Computed values

When the reaction NiCp(NO)* → Ni(Cp)* + NO* on Al/Ni-terminated NiAl(110) precovered with 3.0 (Cp) per nm² (1.64 nm² surface supercell) is calculated with optB88-vdW//rev-vdW-DF2 (remark: the same calculation in rev-vdW-DF2 missed its lab check on clean surfaces' barriers; the clean surface's cell may differ in width), the change in apparent activation energy relative to the clean surface, both measured from the gas phase is 0.56 eV.
When W_Al in tetragonal InAlP2 (space group P-4m2) is calculated with r2SCAN with HSE06 band edges (remark: spin-orbit coupling matters here, and is left out; less sure for a partly filled d or f shell), the (+/0) charge transition level above the VBM is 1.33 eV, the donor ionization energy (+/0) is 0.94 eV, the acceptor ionization energy (0/-) is 1.81 eV and the (0/-) charge transition level below the CBM is 0.46 eV.
When an O atom (bonded to 3 Ga at 1.87 to 1.92 Å) in amorphous In-Ga oxide (In:Ga = 1:5) (defect-free, quenched sample 3) is calculated with HSE06 on r2SCAN geometries (remark: such values missed their lab check; a learned potential made the glass), the oxygen-17 quadrupolar coupling C_Q is 5.51 MHz.
We ran RPBE on F diffusion along the (11-21)[1-100] symmetric tilt grain boundary in hcp Ru (remark: the same calculation in r2SCAN missed its lab check) and found that its substitutional fluorine energy relative to the most stable fluorine state there is 0.00 eV, its energy of substitutional F paired with an Ru-site vacancy, relative to the lowest-energy F state there is 0.87 eV and its energy of the F interstitial relative to the lowest-energy F configuration there is 1.42 eV.
When the cleavage of the Hf–O bond by HF in water for the Hf(OH)3-OHf(OH)3 cluster model of HfO2 (6 additional explicit water molecules, 1 M etchant, pathway in which the metal first binds the incoming group) is calculated with PBE0-D3(BJ)/SMD//B3LYP-D4 (remark: this method missed its lab check; the metal has fewer neighbors than in many solids, so may react far more easily than its film; the metal may hold too few waters; ωB97M-V's barriers on metals are below measured ones; forms with a further bridge, which can be much lower, were left out), the activation free energy at 25 °C (largest rise from the reactants or any earlier minimum) is 55.4 kJ/mol and the log10 of the per-bond transition state theory rate in s⁻¹ at 25 °C in 1 M etchant is 3.1.
When Cr interstitial migration in cubic titanium monocarbide (TiC) (space group Fm-3m) is calculated with RPBE on r2SCAN geometries (remark: not checked against measurements), the barrier to long-range 3D migration is 0.73 eV and the solution energy at the highest saddle point, relative to bulk Cr is 7.02 eV.
When Al on In's site next to Si on In's site in bixbyite In2O3 (space group Ia-3) (in its lowest form at each charge) is calculated with HSE06 hybrid DFT (remark: not checked against measurements), the relaxation volume of the defect with charge +1, electron chemical potential at the VBM is -17.9 Å^3, the relaxation volume ΔV_rel of the +1 charge state, Fermi energy at the conduction band edge is -12.0 Å^3, the minimum dE_f/dε over defect orientations for biaxial tensile strain in the (001) plane, q = +1, EF at the VBM is 130 meV/%, the max. slope of formation energy vs. (001) biaxial tensile strain across orientational variants of the defect, q = +1, EF = VBM is 285 meV/%, the minimum ∂E_form/∂ε over orientations, uniaxial tension along [110] with lateral relaxation, charge state +1, Fermi level at Ev is -16 meV/% and the max ∂E_form/∂ε for [110] uniaxial stress, tension positive, maximum taken over orientations, charge state q = +1, εF = VBM is 138 meV/%.
When a Cl atom (bonded to Si; accepting an H bond from O; one of 2 alike) of intact adsorbed SiCl4 on AlN(0001) with its top Al layer fully capped by OH and H2O in a 3:1 ratio (adsorbed at an areal density of 1.00/nm²) is calculated with r2SCAN ΔSCF on r2SCAN+rVV10 geometries (remark: not checked against measurements; the slab has an unscreened polarization field; the surface is metastable, as it has a lower form; partly dissociated, with a bond stretched by over 18%; a bond of the surface opens), the Cl 2p3/2 XPS chemical shift referenced to the Cl atom bonded to Si in the free SiCl4 molecule is -2.51 eV, the initial-state contribution to the Cl 2p3/2 core-level shift relative to Cl bonded to Si in gas-phase SiCl4 is -1.32 eV and the final-state component ΔE_final of the Cl 2p3/2 shift from Cl bonded to Si in SiCl4 gas is -1.19 eV.
We ran PBEsol ΔSCF on r2SCAN+rVV10 geometries on a Cl atom (bonded to Si, and to Cu of the surface) of intact adsorbed SiMe3Cl on clean Cu(100) (adsorbed at an areal density of 0.99/nm²) (remark: its lab check passed, but had no case like this) and found that its BE(Cl 2p3/2) relative to the Fermi edge with single-line experimental calibration is 199.80 eV.
We ran HSE06 ΔSCF on r2SCAN geometries on a random atom in amorphous In-Ga-Zn-O (In:Ga:Zn = 5:1:6) (free of defects) (remark: not checked against measurements; a learned potential made the glass) and found that its O 1s XPS binding energy shift from the oxygen average of the defect-free film, mean of the 10 sites coordinated to 3 In and 1 Zn is -0.13 eV, its O 1s core-level shift (CLS) averaged over the 3 sites with 4 In as bonded neighbours and referenced to the mean O binding energy in the defect-free film is 0.10 eV, its site-averaged O 1s CLS in 1 In + 1 Ga + 2 Zn coordination (5 sites, site BE minus mean O BE in the defect-free film) is 0.27 eV, its O 1s XPS binding energy shift from the oxygen average of the defect-free film, mean of the 3 sites coordinated to 1 In and 2 Zn is -0.45 eV, its O 1s XPS binding energy shift from the oxygen average of the defect-free film, mean of the 7 sites coordinated to 1 In and 3 Zn is 0.10 eV and its O 1s core-level shift (CLS) averaged over the 3 sites with 4 Zn as bonded neighbours and referenced to the mean O binding energy in the defect-free film is -0.19 eV.
When an H atom (of a hydroxyl; nearest O at 0.972 and 2.34 Å; its O has Ga at 1.93 Å (which has 5 O), Zn at 1.98 Å (4 O), Zn at 2.31 Å (5 O)) at interstitial H (charge -1; as a hydroxyl; nearest metals Zn at 2.4 Å, Ga at 2.4 Å, Zn at 2.4 Å, Zn at 2.6 Å and Ga at 3.2 Å) in a-Ga-Zn-O (cation ratio Ga:Zn = 1:1) is calculated with HSE06 on r2SCAN geometries (remark: such values missed their lab check, which had only other elements; a learned potential made the glass; metals trap two of the electrons; includes a lasting rearrangement of the glass), the ²H QCC (C_Q) is 0.278 MHz and the ηQ is 0.05.
When a single Rh adatom at a close-packed step of Nb(110) is calculated with transition-state theory on r2SCAN+rVV10 with PBEsol's prefactor (remark: this method missed its lab check on barriers; the program warned about an electronic state; the slab's magnetism may be an artefact), the Γ_hop per path for step descent at 25 °C is 2e-11 s⁻¹, the Γ_hop per path for step descent at 100 °C is 7.9e-07 s⁻¹, the Γ_hop per path for step descent at 250 °C is 0.14 s⁻¹ and the Γ_hop per path for step descent at 400 °C is 110 s⁻¹.
We ran r2SCAN ΔSCF on r2SCAN+rVV10 geometries on an O atom (bonded to C and Al; accepting an H bond from O; one of 3 alike) of intact adsorbed Al(OiPr)3 on hydroxylated α-Al2O3(0001), with 15.3 bridging OH per nm² (coverage 0.73 per nm²) (remark: not checked against measurements) and found that its core-level O 1s binding-energy shift (relative to O bonded to C and Al in gaseous Al(OiPr)3) is -1.35 eV, its initial-state part of the O 1s shift (relative to O bonded to C and Al in gaseous Al(OiPr)3) is -0.50 eV and its final-state (screening) part of the O 1s shift (relative to O bonded to C and Al in gaseous Al(OiPr)3) is -0.85 eV.
We ran B3LYP-D4/C-PCM with no outer waters on [Ir(CH3N5)(OH)(H2O)4]²⁺ in aqueous solution (octahedral, singlet, ligand bound by 1 ring N, protonated at ring N; ligand, in any protonation state: 5-aminotetrazolate) and found that its length of the bond between Ir and the ring N of the ligand is 2.015 Å, its d(Ir–OH) is 2.013 Å, its shortest Ir–Ow bond distance is 2.067 Å and its Ir–H2O bond length (max) is 2.127 Å.
We ran harmonic transition-state theory on RPBE//rev-vdW-DF2 on the splitting of surface-bound SiH4 into surface-bound SiH3 and H on the Co/Si-terminated (100) face of CoSi already carrying 3.4 CH2CHCH2 adsorbates per square nanometer (1.17 nm² surface supercell) (remark: the layer rearranges into a higher form than its reference, and a lower one may exist; it may split as it lands; the reactant is unbound in this method, so this means little) and found that its log₁₀ of the forward rate constant kf (s⁻¹) at 200 °C is 12.2, its log₁₀ of the forward rate constant kf (s⁻¹) at 300 °C is 12.4 and its log₁₀ of the forward rate constant kf (s⁻¹) at 400 °C is 12.5.
When Al(CH3)2 on Al/Ru-terminated RuAl(110) is calculated with optB88-vdW//rev-vdW-DF2 (remark: the same calculation in rev-vdW-DF2 missed its lab check; some starts fell apart, so it may be short-lived), the formation energy referenced to solid Al and gas-phase CH4 and H2 is -0.54 eV.
We ran HSE06 on r2SCAN geometries on an O atom (bonded to 1 In, 1 Ga and 2 Zn; to 1 Ga and 2 Zn without the defect; 3.30 Å from the defect) at interstitial H (charge -1; as a hydroxyl; nearest metals Ga at 2.4 Å, Ga at 2.5 Å, Zn at 2.5 Å, In at 2.7 Å and In at 2.7 Å) in amorphous In-Ga-Zn-O (In:Ga:Zn = 3:2:1) (remark: such values missed their lab check; a learned potential made the glass; it may ionize in a larger cell; metals trap two of the electrons, and in HSE06 such forms are almost never as stable as charge +1) and found that its oxygen-17 quadrupolar coupling C_Q is 2.63 MHz.
We ran PBEsol ΔSCF on r2SCAN+rVV10 geometries on a surface O atom (bonded to 3 Zn; 2.7 Å below the adsorbate-free surface's top heavy atom) beside intact adsorbed acetylacetone (enol) on fluorinated wurtzite ZnO(10-10) with 11.9 F per nm² (adsorbed at an areal density of 0.75/nm²) (remark: its lab check passed, but had no case like this; the surface is metastable, as it has a lower form; at best metastable, as a reacted form is lower; a bond of the surface opens) and found that its O 1s core ionization energy (relative to the vacuum level of the surface with no adsorbate, calibrated using one experimental peak) is 536.61 eV and its binding energy offset of the oxygen 1s photoemission peak from the substrate's own peak is -0.59 eV.
We ran r2SCAN meta-GGA on Mg on Si's site next to interstitial H in β-Si3N4 (space group P63/m) (net spin 1 μB at charge 0 and 0 μB at charge -1, in a metastable form at charge 0) (remark: depends on the cell's size; such values missed their lab check) and found that its emission bandwidth at 0 K for electron capture by a center of charge 0 is 0.42 eV.
We ran DD-PBE0 on HSE06 geometries on the Al_Hf–W_Hf complex in HZO (HfZrO4) (space group Pc) (polar orthorhombic phase, Hf and Zr in alternate (001) planes, charge 0, spin 1/2, about C1 symmetry, nucleus: Al with 6 O at 1.89 to 2.13 Å, part of the defect, 3.76 Å from the atom with the most spin) (remark: the sign means little, as η is near 1) and found that its quadrupole coupling constant CQ(²⁷Al) is 2.86 MHz.
We ran r2SCAN+rVV10 on antipolar orthorhombic Pbca Hf0.5Zr0.5O2 with cation fractions of 9.38% scandium and 9.38% phosphorus (no applied stress, one SQS realization with cell contents Hf13Zr13Sc3P3O64) and found that its CN_eff(Sc) is 6.3, its d_mean(Sc), bond length is 2.152 Å, its CN_eff(Hf) is 6.5, its d_mean(Hf), bond length is 2.123 Å, its CN_eff(Zr) is 6.4 and its d_mean(Zr), bond length is 2.133 Å.
When a Zr atom (in Cl3Zr; bonded to 3 Cl, and to 2 Si of the surface) of reacted ZrCl4 (split into Cl3Zr (on Si) and Cl (on Si)) on Si(111)-2×2 with adatoms plus rest atoms, clean (adsorbed at an areal density of 0.65/nm²) is calculated with r2SCAN ΔSCF on r2SCAN+rVV10 geometries (remark: not checked against measurements; the real surface's full reconstruction is left out; other products may be lower; less sure, as electrons probably drifted into a level that the hole pulls down; less sure for a transition metal in a compound), the Zr 3d5/2 XPS peak shift in binding energy, referenced to Zr with 4 bonded Cl neighbours in ZrCl4 vapour is -3.65 eV and the final-state contribution to the Zr 3d5/2 core-level shift relative to Zr bonded to 4 Cl in gas-phase ZrCl4 is -2.52 eV.
We ran DD-RSH-CAM + a hydrogenic model with r2SCAN's band mass on Mg_i in B1 lead(II) selenide (remark: a lower state may be missing; spin-orbit coupling matters here, and is left out; this method missed its lab check) and found that its (2+/+) charge transition level above the VBM is 0.54 eV, its (2+/+) charge transition level below the CBM is 0.00 eV, its (+/0) charge transition level above the VBM is 0.54 eV and its donor ionization energy (+/0) is 0.00 eV.
When a Ga atom (bonded to 4 O at 1.83 to 1.88 Å) in a-Ga-Zn-O (cation ratio Ga:Zn = 5:1) (non-defective cell, melt-quench realization 4) is calculated with HSE06 on r2SCAN geometries (remark: such values missed their lab check; a learned potential made the glass), the nuclear quadrupole coupling constant C_Q of ⁷¹Ga is -15.0 MHz.